DFT results

| formula | symmetry | case | functional | remark | result |
|---|---|---|---|---|---|
| SrLa2Se2F4 | I4/mmm, No. 139 | - | r2SCAN | - | hole mass (harmonic mean over directions) 0.568 m_e |
| RbMgCuTe2 | I-4m2 | +2% uniaxial strain along [110] | HSE06 | doubtful | hole mass (harmonic mean over directions) 0.603 m_e |
| PF3 (phosphorus(III) fluoride) | Ama2, No. 40 | external pressure of 4 GPa | SG4 | doubtful | hole mass (harmonic mean over directions) 5.726 m_e |
| Zn3S2Se | R3m, No. 160 | - | rev-vdW-DF2 | - | hole mass (harmonic mean over directions) 0.332 m_e |
| C10H4F3NO2S | P21/c, No. 14 | external pressure of 4 GPa | r²SCAN+D3(BJ) | doubtful | hole mass (harmonic mean over directions) 4.122 m_e |
| In4Ga2Se5S | P3m1 | - | BLYP+D3(BJ) | - | hole mass (harmonic mean over directions) 0.228 m_e |
| ZnSnO2 | Imma | - | r²SCAN+rVV10 | - | hole mass (harmonic mean over directions) 0.902 m_e |
| ordered Mg0.5Zn0.5Se | R3m, No. 160 | +1.6% isotropic strain within the (10-10) plane | PBEsol | - | hole mass (harmonic mean over directions) 0.328 m_e; energy relative to the unstrained cell 3.410 meV/atom; mean in-plane stress, positive in tension 1.400 GPa |
| PbCd4Se5 | Imm2, No. 44 | - | TM | - | hole mass (harmonic mean over directions) 2.361 m_e |
| K2TiBr4I2 | C2/m, No. 12 | - | MVS | doubtful | hole mass (harmonic mean over directions) 1.764 m_e |
| Rb8AgAuBr6 | Immm | on the lattice of Cs8AgAuBr6 | r2SCAN | - | hole mass (harmonic mean over directions) 3.298 m_e |
| ZnGeS3 | R-3, No. 148 | - | MS-B86bl | - | hole mass (harmonic mean over directions) 0.475 m_e |